Computed values

compound	space group	method	mean atomic volume [Å³ per atom]
Ag<sub>2</sub>SrSnCl<sub>6</sub> (silver strontium tin chloride)	R3, #146	DFT-HSE06	28